First-principles data

melt-quenched amorphous InGaZnO4 (quench rate 270 K/ps), Zn atom (bonded to 3 O; to 4 O without the defect; 1.67 Å from the defect) at an O vacancy (charge 0; the missing O was bonded to 1 Ga and 2 Zn; nearest metals Ga at 1.5 Å, Zn at 1.7 Å, Zn at 1.9 Å, Ga at 2.7 Å and Ga at 2.7 Å) | LAK on r2SCAN geometries (remark: such values missed their lab check; a learned potential made the glass; includes a lasting rearrangement of the glass) | ⁶⁷Zn quadrupole coupling constant (C_Q) 14.5 MHz